First-principles data

Calculations on a neutral C interstitial in TiHfNbC3 (P3m1) (24-atom cell, from the pure elements) with PET-OMat-S (machine-learned potential) yield an energy of formation of 4.11 eV.
With PBEsol, we obtain for a neutral O interstitial in rock-salt ZrN (Fm-3m) (32-atom cell, N-rich) (remark: doubtful: it includes the strain energy of another functional's geometry) an energy of formation of -0.65 eV.
With LDA, we obtain for a neutral As interstitial (As$_\text{i}$) in rhombohedral Al$_{4}$P$_{3}$As (R3m, no. 160) (48-site supercell, all Δμ = 0 relative to the elemental phases) (remark: doubtful: it includes the strain energy of another functional's geometry) an energy of formation of 3.21 eV.
With r2SCAN+D3(BJ), we obtain for a neutral S vacancy (next to 3 Mo) in MoVS4 (P-6m2) (24-atom cell, from the pure elements) (remark: doubtful: it includes the strain energy of another functional's geometry) an energy of formation of 3.26 eV.
With PBE, we obtain for a neutral Si vacancy in Li2Si (R-3m) (24-atom cell, Si-rich) (remark: doubtful: it includes the strain energy of another functional's geometry) an energy of formation of 1.12 eV.
With PET-OMat-S (machine-learned potential), we obtain for a neutral missing La atom (VLa) in tetragonal IrLaSi$_{3}$ (I4mm, no. 107) (25-site supercell, all Δμ = 0 relative to the elemental phases) an energy of formation of 4.55 eV.
With PET-OMAD-S (machine-learned potential), we obtain for neutral antisite Al on the Sb sublattice (AlSb) in a sheet of AlSb (36-atom cell, Al-rich growth conditions) an energy of formation of 0.79 eV.
Calculations on neutral Li at an interstitial site (Li$_\text{i}$) in hexagonal Ge$_{5}$Si (P6$_{3}$mc, no. 186) (48-atom cell, Ge-rich growth conditions) with MACE-MPA-0 (machine-learned potential) yield an energy of formation of 0.05 eV.
Calculations on a neutral H interstitial in Ta2Nb3CN4 (Cm) (30-atom cell, from the pure elements) with PBEsol yield an energy of formation of 0.03 eV.
Calculations on a neutral B interstitial in TaNbN2 (P-6m2) (36-atom cell, from the pure elements) with PBEsol yield an energy of formation of 4.99 eV.
Calculations on a neutral missing As atom (VAs) in trigonal MnAs$_{2}$O$_{6}$ (P-31m, no. 162) (27-site supercell, all Δμ = 0 relative to the elemental phases) with r2SCAN (remark: doubtful: it includes the strain energy of another functional's geometry) yield an energy of formation of 7.61 eV.
Calculations on neutral antisite S on the Te sublattice (STe) in trigonal PtSTe (P-3m1, no. 164) (24-site supercell, all Δμ = 0 relative to the elemental phases) with r2SCAN+D3(BJ) yield an energy of formation of -0.21 eV.